crystal	space group	system	functional	theoretical band gap [eV]	expt.
wurtzite GaN	P63mc	at 9 GPa	GW (G₀W₀@PBE)	3.43	GaN (2H, P63mc) at ambient pressure: band gap 3.4 eV